Calculated properties

TaN (tantalum(III) nitride) [P-6m2], WC-type phase, uniaxially strained normal to (0001), no Poisson relaxation by DFT (r2SCAN) (remark: past the first instability in r2SCAN) -> tension-positive in-plane direct stress along [2-1-10] at the highest stress reached 9.22 GPa, normal stress along the in-plane direction transverse to [2-1-10] at the highest stress (tensile positive, compressive negative) 9.22 GPa, d_min(Ta–N) at peak stress (neighbor pairs of the unstrained lattice) 2.56 angstrom, maximum Ta–N bond length at peak stress (bonds as defined in the unstrained crystal) 2.56 angstrom
GaAs (gallium monoarsenide) [F-43m], strained along the (111) plane normal, no lateral cell relaxation by DFT (r2SCAN) (remark: past the first instability in r2SCAN) -> tension-positive in-plane direct stress along [1-10] at the highest stress reached 2.02 GPa, normal stress along the in-plane direction transverse to [1-10] at the highest stress (tensile positive, compressive negative) 2.02 GPa, d_min(Ga–As) at peak stress (neighbor pairs of the unstrained lattice) 2.5 angstrom, maximum Ga–As bond length at peak stress (bonds as defined in the unstrained crystal) 2.83 angstrom
W (wolfram) [Im-3m], strained along the (110) plane normal, no lateral cell relaxation by DFT (r2SCAN) (remark: past the first instability in r2SCAN) -> tension-positive in-plane direct stress along [001] at the highest stress reached 26.0 GPa, normal stress along the in-plane direction transverse to [001] at the highest stress (tensile positive, compressive negative) 27.0 GPa, smallest tungsten–tungsten separation at maximum stress between atoms that were neighbours at zero strain 2.74 angstrom, length of the longest original W–W bond at the stress maximum 3.62 angstrom
Al2O3 (aluminum(III) oxide) [R-3c], corundum phase, (11-20) biaxial tension, equal in-plane strains, relaxed along the plane normal by DFT (r2SCAN) (remark: past the first instability in r2SCAN) -> tension-positive in-plane direct stress along [1-100] at the highest stress reached 25.1 GPa, normal stress along the in-plane direction transverse to [1-100] at the highest stress (tensile positive, compressive negative) 42.2 GPa, d_min(Al–O) at peak stress (neighbor pairs of the unstrained lattice) 1.84 angstrom, maximum Al–O bond length at peak stress (bonds as defined in the unstrained crystal) 2.36 angstrom
Cu (copper) [Fm-3m], strained along the (100) plane normal, no lateral cell relaxation by DFT (r2SCAN) (remark: past the first instability in r2SCAN) -> tension-positive in-plane direct stress along [010] at the highest stress reached 15.1 GPa, normal stress along the in-plane direction transverse to [010] at the highest stress (tensile positive, compressive negative) 15.1 GPa, smallest copper–copper separation at maximum stress between atoms that were neighbours at zero strain 2.53 angstrom, length of the longest original Cu–Cu bond at the stress maximum 2.97 angstrom
LiTaO3 [R3c], LiNbO3-type structure, in biaxial tension in (10-10), equal strains in the plane, free along its normal by DFT (r2SCAN) (remark: past the first instability in r2SCAN) -> tension-positive in-plane direct stress along [-12-10] at the highest stress reached 10.4 GPa, normal stress along the in-plane direction transverse to [-12-10] at the highest stress (tensile positive, compressive negative) 16.4 GPa, d_min(Li–O) at peak stress (neighbor pairs of the unstrained lattice) 2.09 angstrom, maximum Li–O bond length at peak stress (bonds as defined in the unstrained crystal) 2.72 angstrom, d_min(Ta–O) at peak stress (neighbor pairs of the unstrained lattice) 1.87 angstrom, maximum Ta–O bond length at peak stress (bonds as defined in the unstrained crystal) 2.38 angstrom
WSi2 (tungsten silicide) [I4/mmm], C11b structure, equibiaxial tension in the (110) plane, out-of-plane stress relaxed by DFT (r2SCAN) (remark: past the first instability in r2SCAN) -> tension-positive in-plane direct stress along [001] at the highest stress reached 37.7 GPa, normal stress along the in-plane direction transverse to [001] at the highest stress (tensile positive, compressive negative) 35.9 GPa, d_min(W–Si) at peak stress (neighbor pairs of the unstrained lattice) 2.58 angstrom, maximum W–Si bond length at peak stress (bonds as defined in the unstrained crystal) 3.05 angstrom, smallest silicon–silicon separation at maximum stress between atoms that were neighbours at zero strain 2.73 angstrom, length of the longest original Si–Si bond at the stress maximum 3.07 angstrom
Ge (germanium) [Fd-3m], under equibiaxial tensile strain in the (111) plane, relaxed along the normal by DFT (r2SCAN) -> tension-positive in-plane direct stress along [1-10] at the highest stress reached 12.7 GPa, normal stress along the in-plane direction transverse to [1-10] at the highest stress (tensile positive, compressive negative) 12.7 GPa, smallest germanium–germanium separation at maximum stress between atoms that were neighbours at zero strain 2.48 angstrom, length of the longest original Ge–Ge bond at the stress maximum 2.81 angstrom